DFT results

compound	space group	case	theory	remark	result	measured
monoclinic AuAlS2	No. 15	ε_biax = +0.75% in the (001) plane	r2SCAN meta-GGA	-	static dielectric constant ε0 12	-
4H-SiC	No. 186	+0.8% [11-20] uniaxial strain	HSE06 hybrid DFT	-	computed bandgap energy 3.2 eV	unstrained SiC (4H, P63mc): band gap = 3.23 eV (300 K)
zinc blende SiGe	-	ε_biax = +1.5% in the (111) plane	r2SCAN meta-GGA	-	E_strained − E_unstrained 5.836 meV per atom; average in-plane stress (tensile positive) 2.960 GPa	-
monoclinic Cd2Zn3O5	No. 8	+2.4% [100] uniaxial strain	DFT (PBEsol)	doubtful: the gap is so narrow that the bands may be crossed or inverted	computed Eg (direct) 0.067 eV	Cd0.4Zn0.6O (alloy, wurtzite, P63mc): optical gap = 2.95 eV (direct, electrodeposited polycrystalline film, optical transmission)
trigonal NaAgLiRhH6	No. 156	-	DFT (PBEsol)	doubtful: the cell and its end members may not have kept one structure	Na2LiRhH6–Ag2LiRhH6 mixing energy (P-3m1 endmembers as reference) 9.937 meV per atom	-
tetragonal Ta3W2Ru	No. 123	-	r2SCAN meta-GGA	-	E_form -0.3 eV/atom	-
In2S	Cmcm	-3% biaxial strain in the (001) plane	HSE06 hybrid DFT	-	electronic density of states near the Fermi level (within about 0.2 eV) 0.159 states/eV per atom; average in-plane stress (tensile positive) -4.548 GPa	-
tetragonal W3Mo3Pt2	No. 115	-	DFT-LDA	-	electronic density of states near the Fermi level (within about 0.2 eV) 0.781 states/eV per atom	-
orthorhombic Mo3Mn3Ir3SiGe2	No. 44	-	r2SCAN meta-GGA	doubtful	net magnetization 0.5 μB/atom	-
tetragonal K2RbPS4	No. 121	-	PET-OMat-S (machine-learned potential)	-	cell volume per atom 32 Å^3/atom	-
cubic CdY3N	No. 221	-	HSEsol	-	electronic density of states near the Fermi level (within about 0.2 eV) 0.458 states/eV per atom; polycrystalline shear modulus in the Voigt-Reuss-Hill approximation 70.78 GPa; VRH Young's modulus 168.9 GPa; C11 181.6 GPa; C12 47.02 GPa; C44 73.19 GPa	-
tetragonal Al2AsSb	No. 115	-0.5% [110] uniaxial strain	r2SCAN meta-GGA	-	cell volume per atom 26 Å^3/atom	-
rhombohedral In3Ga5As8	No. 160	at the lattice parameters of In3Ga5P8	PBE0-1/3+SOC	-	computed Eg (direct) 2.242 eV	-
monoclinic Ge5C3	No. 8	ε_biax = -1% in the (001) plane	r2SCAN meta-GGA	-	maximum distance from C to its first-shell neighbors 1.561 Å; strain perpendicular to the (001) plane 0.856 %	-
tetragonal HgSnSe2	No. 123	-	SevenNet-l3i5 (machine-learned potential)	-	cell volume per atom 26 Å^3/atom	-
cubic LiLuPtSn	No. 216	-	SG4	-	C44 87.30 GPa; Poisson's ratio νH in the Hill approximation 0.263; vL (polycrystal) 4.090 km/s; isotropic aggregate VS 2.321 km/s; θD from elastic constants 294.6 K	-
trigonal NbTiMo4	No. 156	-	PET-MAD-S 1.6 (machine-learned potential)	-	bulk elastic modulus 163 GPa	-
Cu4In3GaO8	P-3m1	-	r2SCAN meta-GGA	doubtful	reciprocal of the direction-averaged inverse hole effective mass 2.954 mₑ	-
tetragonal TaAu6Al	No. 123	at the lattice parameters of TaPt6Al	r²SCAN+D3(BJ)	-	electronic density of states near the Fermi level (within about 0.2 eV) 0.473 states/eV per atom	-
tetragonal LaIrGa5	No. 123	-	DFT (PBEsol)	-	cell volume per atom 19 Å^3/atom	-
hexagonal Rh3Al	No. 194	-	r2SCAN meta-GGA	-	E_form -0.5 eV/atom	-
tetragonal Na2InGaTe4	No. 121	-	PET-OMat-S (machine-learned potential)	-	lowest zone-centre optic mode frequency (negative when imaginary) 38.10 1/cm	-
TaNbAu3	Cmcm	-	PET-OMAD-S (machine-learned potential)	-	isotropic aggregate VS 1.825 km/s; θD from elastic constants 238.1 K	-
SrAu4In	F-43m	-	DFT (PBEsol)	-	E_form -0.4 eV/atom	-